Computed values

bismuth(III) chloride in Cmc2<sub>1</sub>, no. 36; r2SCAN+D4; total magnetic moment per atom: 0.00 μB per atom